HSE06 on r2SCAN geometries predicts that a Zn atom (bonded to 5 O at 1.97 to 2.29 Å) in non-crystalline InGaZnO4 (undefected host, quenched structure no. 3) (remark: such values missed their lab check; a learned potential made the glass) has a zinc-67 quadrupolar coupling C_Q of -15.0 MHz.